## one Mn adatom on TiN(111) fully covered with NH at the bulk-continuation N sites
r2SCAN+rVV10 results
remark: functionals disagree on its spin; an idealized termination
shortest interatomic distance to N at the top of the lowest hopping barrier: 2.08 Å
z_TS − z_top(clean) for the lowest-barrier hop: 0.51 Å
Bader charge at the saddle point of the lowest-barrier hop: 0.69 e
adatom spin moment magnitude (Hirshfeld) at the lowest-barrier hopping saddle point: 5.32 Bohr magnetons